First-principles data

DFT-PBEsol gives a sheet of AlIn4GaTe3Se3 (-0.75% biaxial strain in its plane) (remark: doubtful) an E_vac − E_VBM of 5.59 eV.
DFT (LDA) gives a sheet of Bi2Se2Te an E_vac − E_VBM of 6.09 eV.
DFT-PBE gives a freestanding sheet of NiMnP2S6 (uniaxial Δa/a0 = +2% at fixed transverse dimensions, with a the shortest lattice vector) an E_vac − E_VBM of 5.38 eV.
rSCAN gives a freestanding sheet of WSSe (remark: doubtful) an E_vac − E_VBM of 5.34 eV.
PW91 gives a freestanding sheet of GaIn2Sb3S9 (remark: doubtful) an E_vac − E_VBM of 5.81 eV.
HSE06@PBE predicts that a sheet of Bi5SbSeTe8 (-2% biaxial strain in its plane) has an E_vac − E_VBM of 5.35 eV.
DFT-PBE gives a freestanding sheet of Al2TeSe (remark: doubtful) an E_vac − E_VBM of 5.32 eV.
revPBE gives a freestanding sheet of molybdenum diselenide (biaxially strained in plane by +3%) an E_vac − E_VBM of 5.29 eV.
DFT-PBE predicts that a freestanding sheet of ScAsSe2Te (remark: doubtful) has an E_vac − E_VBM of 6.24 eV.
HSE03 gives a freestanding sheet of BiAsSe2Te (biaxially strained in plane by -1%) (remark: doubtful) an E_vac − E_VBM of 6.04 eV.
DFT-PBEsol predicts that a freestanding sheet of SnCaO2 has an E_vac − E_VBM of 3.73 eV.
HSE06@PBE predicts that a freestanding sheet of MoSSe (biaxially strained in plane by +1.5%) (remark: doubtful) has an E_vac − E_VBM of 5.55 eV.
HSE06+D4 gives a sheet of BiInSe3 (remark: doubtful) an E_vac − E_VBM of 6.21 eV.
HSE06@PBE predicts that a sheet of HfSeO (+1% biaxial strain in its plane) (remark: doubtful) has an E_vac − E_VBM of 3.98 eV.
DFT (r2SCAN) predicts that a freestanding sheet of PbSn3S2Se2 (remark: doubtful) has an E_vac − E_VBM of 4.21 eV.
HSE06@PBE gives a freestanding sheet of Bi2SeTe2 (in-plane uniaxial ε = +2%, ⊥ shortest lattice translation) (remark: doubtful) an E_vac − E_VBM of 6.23 eV.
DFT-PBEsol gives a freestanding sheet of Sn2STe (biaxially strained in plane by +4%) an E_vac − E_VBM of 4.59 eV.
DFT (r2SCAN) predicts that a sheet of LaYGeI2 (remark: doubtful) has an E_vac − E_VBM of 5.04 eV.
revPBE predicts that a sheet of WO2 has an E_vac − E_VBM of 6.37 eV.
DFT (LDA) predicts that a sheet of W2S3Se (remark: doubtful) has an E_vac − E_VBM of 5.70 eV.
DFT-PBE gives a freestanding sheet of ScGe2SbS5 (biaxially strained in plane by +0.5%) (remark: doubtful) an E_vac − E_VBM of 6.46 eV.
DFT (LDA) predicts that a freestanding sheet of Ti2S3Se (uniaxial strain εxx = -2%, x ∥ shortest lattice vector) has an E_vac − E_VBM of 6.11 eV.
DFT (LDA) gives a freestanding sheet of HgSnSeTe (biaxially strained in plane by +2.25%) (remark: doubtful) an E_vac − E_VBM of 5.01 eV.
DFT (r2SCAN) predicts that a freestanding sheet of Sb2AsPO8 (remark: doubtful) has an E_vac − E_VBM of 6.86 eV.
SCAN predicts that a freestanding sheet of Mo2S3Se (uniaxial Δa/a0 = +1.5% at fixed transverse dimensions, with a the shortest lattice vector) (remark: doubtful) has an E_vac − E_VBM of 5.73 eV.
HSE06@PBE predicts that a freestanding sheet of cadmium chloride has an E_vac − E_VBM of 9.01 eV.
DFT-PBE gives a freestanding sheet of Sn3ZrS8 (biaxially strained in plane by +2.4%) an E_vac − E_VBM of 6.78 eV.
DFT-PBE gives a freestanding sheet of boron nitride (biaxially strained in plane by -0.75%) an E_vac − E_VBM of 5.79 eV.
DFT-PBEsol gives a freestanding sheet of ZnCdCl4 (biaxially strained in plane by +3.6%) an E_vac − E_VBM of 7.98 eV.
DFT-PBEsol predicts that a sheet of SnO has an E_vac − E_VBM of 5.49 eV.
HSE06@PBE predicts that a freestanding sheet of Ge4NF4Cl (remark: doubtful) has an E_vac − E_VBM of 5.97 eV.
DFT-PBEsol gives a sheet of BiSb3Se6 (remark: doubtful: the cells may differ in a second way, such as a distortion that only some of them made, so their differences needn't come from the stated change) an E_vac − E_VBM of 5.21 eV.